Simulation summary

We ran MACE-MPA-0 (machine-learned potential) on Ag2TaNbO6 (R3, rhombohedral) ((0001) plane strained biaxially by +4.5%) and found that its ΔE vs. the undeformed cell is 29.59 meV atom⁻¹ and its average in-plane stress (tensile positive) is 7.160 GPa.
When In4Al2P3Sb3 (P3m1, trigonal) (+2.25% strain along [0001], no Poisson relaxation) is calculated with r2SCAN, the ΔE vs. the undeformed cell is 5.148 meV atom⁻¹ and the uniaxial stress σ (positive in tension) is 2.491 GPa.
When Cu2ZnSnSe4 (I-42m) (-2% uniaxial strain along [001]) is calculated with PET-OMat-S (machine-learned potential), the ΔE vs. the undeformed cell is 1.158 meV atom⁻¹ and the uniaxial stress σ (positive in tension) is -0.760 GPa.
When Cd2ZnTe3 (Cm, monoclinic) (under uniaxial strain of +1% in the [001] direction) is calculated with Stillinger-Weber (force field), the ΔE vs. the undeformed cell is 0.543 meV atom⁻¹ and the uniaxial stress σ (positive in tension) is 0.550 GPa.
We ran MACE-MPA-0 (machine-learned potential) on Ni6AuCu2Sn3 (Immm, orthorhombic) ((100) plane strained biaxially by -1%) and found that its ΔE vs. the undeformed cell is 1.995 meV atom⁻¹ and its average in-plane stress (tensile positive) is -2.366 GPa.
We ran PBEsol on beta-GaAlO3 ((001) plane strained biaxially by -0.75%) and found that its ΔE vs. the undeformed cell is 1.514 meV atom⁻¹.
When InGaTe2 (I4/mcm, tetragonal) ((001) plane strained biaxially by +1.2%) is calculated with r2SCAN, the ΔE vs. the undeformed cell is 1.129 meV atom⁻¹ and the average in-plane stress (tensile positive) is 0.524 GPa.
We ran Stillinger-Weber (force field) on a sheet of MoSSe (uniaxial ΔL/L0 = -1.5% along the in-plane direction orthogonal to a shortest lattice vector) and found that its ΔE vs. the undeformed cell is 2.075 meV atom⁻¹ and its 2D uniaxial stress σ (positive in tension) is -1.480 N/m.
When zinc-blende ZnS (F-43m) (+1% biaxial strain in the (111) plane, other dimensions held) is calculated with LDA, the ΔE vs. the undeformed cell is 2.457 meV atom⁻¹ and the average in-plane stress (tensile positive) is 2.050 GPa.
When TiAs (P63/mmc) (+1.5% shear strain between [1-100] and [11-20]) is calculated with PET-MAD-S 1.6 (machine-learned potential), the ΔE vs. the undeformed cell is 0.822 meV atom⁻¹ and the shear stress is 1.009 GPa.
When Ga4SbAs2P (P-42m, tetragonal) ((001) plane strained biaxially by +3%) is calculated with PBEsol, the ΔE vs. the undeformed cell is 12.79 meV atom⁻¹ and the average in-plane stress (tensile positive) is 2.811 GPa.
When Sr2HfRuO6 (P4/mmm, tetragonal) ((110)-plane biaxial strain: +3%, cell clamped out of plane) is calculated with SevenNet-l3i5 (machine-learned potential), the ΔE vs. the undeformed cell is 28.86 meV atom⁻¹ and the average in-plane stress (tensile positive) is 10.80 GPa.